Computed values

When Hg₂NF (space group R3m) is calculated with PET-MAD-S 1.6 (machine-learned potential), the elastic constant C11 is 75.36 GPa, the elastic constant C12 is 89.14 GPa, the elastic constant C13 is 36.56 GPa, the elastic constant C33 is 64.52 GPa and the elastic constant C44 is 1.39 GPa. We ran DFT (PBEsol) on a sheet of SnO (+1.6% biaxial strain in its plane) and found that its calculated smallest direct gap is 2.878 eV. We ran rSCAN on AlGaNAs (space group Pmm2) (+1.5% uniaxial strain parallel to [100]) (remark: doubtful) and found that its density of states within about 0.2 eV of the Fermi level is 0.071 states/eV per atom. We ran revPBE on NiAs-type magnesium telluride (space group P6₃/mmc) (remark: without LO-TO splitting) and found that its highest zone-center phonon is 293 cm-1. We ran DFT (r2SCAN) on CdY₂S₄ thiospinel (-0.5% isotropic strain within the (001) plane) and found that its lowest optical phonon at the zone centre (negative if imaginary) is 59.64 cm⁻¹, its mean electronic relative permittivity is 5.531 and its long-wavelength refractive index (mean over directions) is 2.352. When 1T-tin(IV) selenide (space group P3̄m1) (+3% strain along [11̄00], no Poisson relaxation) is calculated with PBE+D3(BJ) (remark: without LO-TO splitting), the highest zone-center phonon is 233 cm-1. When Ge₃Si₅ (space group P3m1) (-3% biaxial (0001) strain at constant perpendicular cell length) is calculated with mBJ, the calculated band gap is 0.63 eV. When Pd₈Cr₆Be₁₅ (space group I4̄2m) is calculated with DFT (PBE), the magnetic moment is 0.00 μB/atom.